First-principles data

| Crystal | Symmetry | Case | Method | Remark | a_iso(¹¹B) [MHz] | A_dip(¹¹B) (A∥ = A_iso + 2A_dip) [MHz] |
|---|---|---|---|---|---|---|
| boron nitride | F-43m | vacancy–sulfur complex (V(B)–S(N)), charge -1, spin 1/2, about C3v symmetry, nucleus: B with 3 N at 1.54 to 1.57 Å and 1 S at 1.84 Å, 1.84 Å from the atom with the most spin, mean of 3 alike | r2SCAN on HSE06 geometries | in a test radical the isotropic part was over 25% off the all-electron value | -3.41 | 1.25 |